Simulation summary

compound  symmetry  functional  remark  ΔE_mix vs. I4/mmm V3W2 and I4/mmm V3Mo2 [meV per atom]
V3MoW  Cmcm, orthorhombic  WC  doubtful: it includes the strain energy of another functional's geometry  2.397